Compound  Space group  System  Functional  Remark  Result
triclinic Ag2TaNbTe5  P-1, No. 2  -  r2SCAN+rVV10  -  mean atomic volume 26 A^3/atom
hexagonal Ru2B3(20-23) slab  P63/mmc, No. 194  -  r²SCAN  -  E_surf 3.0 J m-2
rhombohedral BaLaNbVO6(10-17) slab  R-3, No. 148  -  r²SCAN  -  E_surf 1.3 J m-2
monoclinic LiPbNdIrO6  P21, No. 4  -  HSE  4f levels left out  computed E_g 1.2 eV
monoclinic Sr2IrO5  P21/c, No. 14  double counting: following, kelvin: 600  r2SCAN+DMFT at 600 K  -  magnetic-ion character at the poorer band edge in DMFT, set to 0 if gapless or if a wide band determines the gap 0.00 %
monoclinic CuIrO3  P2/m, No. 10  -  r²SCAN  -  highest magnetic moment on any atom 0.58 μB; spontaneous magnetization 0.00 T; magnitude of the spin polarisation of the Fermi-level density of states 0.00 %
GaTi3N4  P3m1  no spin  r²SCAN  -  ΔH_f -1.5 eV per atom
monoclinic NbVP2S6  C2, No. 5  -  r²SCAN  -  bulk modulus 25 GPa
monoclinic Ca2CuInGeAs  P21/m, No. 11  -  r²SCAN  -  ΔH_f -0.7 eV per atom
monoclinic CsScS2  C2/c, No. 15  -  HSE  -  mean atomic volume 37 A^3/atom
monoclinic Cu2ZnMn(AsO4)2  C2/m, No. 12  -  r2SCAN+U  -  ΔH_f -1.4 eV per atom
La2Tc2O7  Fd-3m  (110) surface  r²SCAN  -  E_surf 1.2 J m-2
ScHf2N  P3m1  -  r²SCAN  -  net magnetization 0.0 μB per atom
monoclinic CsSr4YAs4  C2/m, No. 12  -  r²SCAN  -  mean atomic volume 33 A^3/atom
LaGa2P3  Pmm2  no spin  r2SCAN+rVV10  -  ΔH_f -0.9 eV per atom
rhombohedral BeCrN2(11-20) slab  R3m, No. 160  NM calculation  r²SCAN  -  E_surf 3.0 J m-2
Ti5Co2AgC5  Pmma  -  GGA-PBEsol  -  computed E_g 0.0 eV
rhombohedral MnHf(BO3)2  R-3, No. 148  double counting: following, bands: pbesol, kelvin: 600  PBEsol+DMFT at 600 K, paramagnetic  -  paramagnetic DFT+DMFT gap 4.8 eV; largest long-time local moment (z component, paramagnetic DMFT) 4.88 μB; largest DMFT instantaneous on-site magnetic moment (z component) 4.89 μB
bromellite (BeO)  -  (10-10) slab  r²SCAN  -  ionisation energy 7.3 eV
monoclinic VCrGe2  C2/m, No. 12  -  r²SCAN  -  net magnetization 0.0 μB per atom
rhombohedral Ba2NiSbO6  R-3m, No. 166  -  r²SCAN  -  density 6.52 g/cm^3; energy above the lowest-energy combination of other phases 0 meV atom⁻¹; crystal binding energy relative to isolated atoms 5.01 eV per atom
orthorhombic Cu2Ge2O5  Cmmm, No. 65  -  r²SCAN  -  ΔH_f -1.3 eV per atom
triclinic BaCo2RuO5  P1, No. 1  -  r2SCAN+U  -  spontaneous magnetization 0.00 T; energy of the lowest non-ferromagnetic order relative to the ferromagnetic state -75 meV per magnetic atom
tetragonal CuMn2Te2  P4mm, No. 99  -  r²SCAN  -  elastic shear modulus 21 GPa; Young's modulus 55 GPa
orthorhombic Li2Mn2GeO5  Cmc21, No. 36  -  r²SCAN  -  highest magnetic moment on any atom 3.85 μB; spontaneous magnetization 0.00 T; energy of the lowest non-ferromagnetic order relative to the ferromagnetic state -154 meV per magnetic atom
monoclinic Sc4B3Bi  Cm, No. 8  -  r²SCAN  -  net magnetization 0.0 μB per atom
monoclinic YMnFeO4  P2/m, No. 10  -  r²SCAN  -  E(lowest collinear) − E(spin spiral) 0.0 meV per magnetic atom; magnitude of the spin-spiral wave vector q 0 ° per nm; angle away from parallel or antiparallel alignment for the spiral's nearest rotating spins 0.00 deg; relative reduction in the energy cost of a spin twist due to competing magnetic couplings 85 %
cubic MgMo2O4  Fd-3m, No. 227  -  r²SCAN  -  highest magnetic moment on any atom 1.46 μB; spontaneous magnetization 0.00 T; energy of the lowest non-ferromagnetic order relative to the ferromagnetic state -474 meV per magnetic atom
tetragonal CrCoIrPdPtZn3  P4mm, No. 99  -  r²SCAN  -  highest magnetic moment on any atom 2.82 μB; spontaneous magnetization 0.29 T; magnitude of the spin polarisation of the Fermi-level density of states 11 %; energy of the lowest non-ferromagnetic order relative to the ferromagnetic state -50 meV per magnetic atom
Cr4S5  Cmcm  -  r²SCAN  -  net magnetization 1.6 μB per atom
Ti2FeNiPbSb  R3m  -  GGA-PBEsol  -  elastic shear modulus 52 GPa; Young's modulus 138 GPa
orthorhombic Sc4MgSi2  Ibam, No. 72  -  r²SCAN  -  density 2.98 g/cm^3; energy above the lowest-energy combination of other phases 28 meV atom⁻¹; crystal binding energy relative to isolated atoms 4.48 eV per atom; density of states at the Fermi level 0.63 per eV per atom